Calculated properties

1. CrMgRbCl₆ (space group P312): HSE06 hybrid DFT ΔE_f -1.78 eV/atom
2. Fe4IrCd5 (space group P4/mmm): DFT (PBEsol) ΔE_f 0.41 eV/atom
3. Bi₂SrS₄ (space group R3̄m), R-3m order with 20% unlike pairs: DFT-LDA density of states within about 0.4 eV of the Fermi energy 0.553 states/eV per atom
4. Sn₂CrHf₆ (space group P6̄2m): r2SCAN meta-GGA a-axis lattice constant 7.885 Å, unit cell dimension c 3.483 Å, ρ_calc 12.05 g cm⁻³, ⟨d_NN⟩ 2.821 Å, minimum first-shell distance around Cr 2.599 Å, longest Cr bond length in the first coordination shell 2.599 Å